DFT results

AuAgGa₂ (#225), using the AuScGa₂ cell parameters; MACE-MPA-0 (machine-learned potential) (remark: without LO-TO splitting); highest Γ-point phonon frequency: 113 cm-1
TaNbMo2 (P2/m); r2SCAN; calculated band gap: 0.00 eV